Mg3CdHgSeTe4 (P1, #1) by TASK → hole effective mass (harmonic mean over directions) 0.566 mₑ
Ru5AuGa6 (Immm, #71), (001) surface plane, 19.1 Å thick film by TM → near-Fermi-level density of states (DOS, window half-width ≈ 0.2 eV) 0.570 states/eV per atom
Nb6PtB7 (C2/c, #15), widely separated impurity pair by optB88-vdW → near-Fermi-level density of states (DOS, window half-width ≈ 0.4 eV) 0.364 states/eV per atom
V3NiIr2 (C2/m, #12) by SevenNet-0 (machine-learned potential) (remark: doubtful: it relaxed to a cell whose proportions differ from the given one's by over 8%) → polycrystalline transverse sound velocity 1.743 km/s, Debye temperature from elastic wave velocities 249.2 K
Sc7NiBr12 (R-3, #148), neutral bromine vacancy (V_Br) (site 1 of 2), supercell of 40 atoms by r2SCAN+rVV10 → theoretical E_gap (HOMO-LUMO) 0.166 eV
InBN2 (I-42d, #122), (110) surface plane, 9.5 Å thick film by HSEsol → electron affinity 3.68 eV
ZnIn2SnAs4 (I-42m, #121), gallium replacing zinc (Ga_Zn), site fraction 1/4 by MACE-MPA-0+D3(BJ) (machine-learned potential) → energy of substitution 0.21 eV
CaPtGeSi2 (I4mm, #107), (100) surface plane, 8.5 Å thick film by HSE06 (remark: doubtful: it includes the strain energy of another functional's geometry) → γ_surf 0.92 J/m2